First-principles data

| Crystal | Symmetry | System | Theory | Remark | Electron effective mass [m_e] |
|---|---|---|---|---|---|
| ScAlN2 | R-3m | - | DFT (PBE) | - | 0.37 |
| beta-Ge3N4 | P63/m | - | DFT (PBEsol) | - | 0.23 |
| Pb2TiSnO6 | Amm2 | [001], [010] shear strain component = +2.25% | DFT (PBE) | - | 0.42 |
| ZrSi5N8 | Pm | - | DFT (PBE) | - | 1.09 |
| SbSBr | Pnma | on the lattice of SbSI | r2SCAN+rVV10 | - | 0.47 |
| Ge2CO6 | C2 | - | PBE+rVV10L | - | 0.51 |
| YAl3O6 | R3 | - | DFT (PBEsol) | - | 0.43 |
| Ti3SiO8 | P2/m | - | LAK | doubtful | 1.05 |